Simulation summary

PBEsol ΔSCF on r2SCAN+rVV10 geometries run on (0001) surface of β-Si3N4 with NH2 and NH coverages of 6.0 and 6.0 nm⁻², N atom (in C2H11AlHfN3; bonded to 2 H, Al and Hf) of the adsorbed product of the step Hf-N-H* + AlMe3 → Hf-N-AlMe2* + CH4 (earlier: HfCl4 binds at N-H and loses Cl as HCl, then NH3 replaces the grafted group's Cl with NH2, releasing HCl (three times)), surface coverage 0.67 nm⁻² (remark: its lab check passed, but had no case like this; the product may have lower forms) finished: core-level N 1s binding energy (from the vacuum level of the adsorbate-free surface, calibrated to one measured line) = 401.90 eV, core-level N 1s binding-energy shift (relative to the substrate's own line) = 1.35 eV
r2SCAN ΔSCF on r2SCAN+rVV10 geometries run on dried amorphous SiO2, with strained, exposed Si and 1.4 free OH per nm², N atom (bonded to H, N and C) of intact adsorbed benzotriazole, coverage 0.69 per nm² (remark: its lab check passed, but had no case like this; one small patch, and a learned potential made the glass; the surface is metastable, as it has a lower form; less sure, as electrons probably drifted into a level that the hole pulls down) finished: core-level N 1s binding energy (from the vacuum level of the adsorbate-free surface, calibrated to one measured line) = 408.72 eV
PBEsol ΔSCF on r2SCAN+rVV10 geometries run on bare Ru(0001), N atom (in NH2; bonded to 2 H, and to 2 Ru of the surface; one of 2 alike) of the adsorbed product of the step N2H4 → NH2* + NH2* (N2H4 dissociates at its N-N bond), coverage 0.99 per nm² (remark: the product may have lower forms) finished: core-level N 1s binding energy (from the Fermi level, calibrated to one measured line) = 398.14 eV